DFT results

Co$_3$CrMg$_2$S$_8$ [R-3m], neutral S antisite on the Mg site, 28-atom cell, from the pure elements
functional: r²SCAN+rVV10
remark: not the ground state
formation energy E$_f$: 4.4 eV

Al$_3$ScC$_3$ [P6$_3$/mmc], Pb-on-Sc substitution, 1 in 6
functional: DFT-HSE06
computed largest energy gap near the Fermi level: 0.336 eV
computed energy of the lowest unoccupied state relative to the highest occupied state: 0.000 eV

WNbSe$_3$Te [P3m1]
functional: mTASK
electronic density of states near the Fermi level (within about 0.4 eV): 0.431 states/eV per atom

Cu$_4$Ag [P4/nmm], (101) surface, 10.7 Å film
functional: DFT-HSE06
computed E$_g$: 0.0 eV

Zr$_3$Te$_2$Se [Cmcm]
functional: DFT-PBEsol
formation energy from the elements: -1.1 eV/atom

In$_2$ScKBr$_6$ [R3]
functional: RS-DDH
computed largest energy gap near the Fermi level: 4.278 eV
computed energy of the lowest unoccupied state relative to the highest occupied state: 4.278 eV

Cd$_3$STe$_2$ [P1], I-on-Te substitution (site 1 of 4), 1 in 8
functional: r²SCAN+SOC
remark: doubtful: it includes the strain energy of another functional's geometry
energy of substitution: 0.6 eV

Al$_8$Cu$_4$U [I4/mmm]
functional: rVV10
electronic density of states near the Fermi level (within about 0.4 eV): 0.622 states/eV per atom
spin polarisation near the Fermi level: 42.97 %
maximum spin magnetic moment on a single atom: 2.132 μB

CoAgAl2 [I-4m2], Ni substituting for Co, 1 in 9
functional: DFT-r2SCAN
electronic density of states near the Fermi level (within about 0.4 eV): 0.396 states/eV per atom

MgPb2Sn2Se5 [Imm2]
functional: DFT-HSE06
formation energy from the elements: -0.6 eV/atom

IrSiTe [P2$_1$/c]
functional: DFT-r2SCAN
cell length a: 6.358 Å
length of lattice vector b: 6.292 Å
cell length c: 6.365 Å
mass density: 9.897 g cm⁻³
average nearest-neighbor distance: 2.465 Å
conventional-cell β: 113.5 deg

ReMoS$_3$Te [Pm]
functional: rVV10
wavenumber of the lowest-lying optical phonon at the Brillouin zone centre (negative if imaginary): 85.68 cm^-1